According to LAK, a neutral B-on-Be antisite (11-fold site) in Be4B in P4/nmm (40-atom cell) has an electronic density of states near the Fermi level (within about 0.4 eV) of 0.089 states/eV per atom.

According to r2SCAN, a neutral P-on-N antisite (P_N) in Al8NP7 in P-4m2, No. 115 (64-site supercell) has an average outward displacement of the defect's nearest neighbors of 0.357 Å and a maximum change in position of a host atom of 0.357 Å.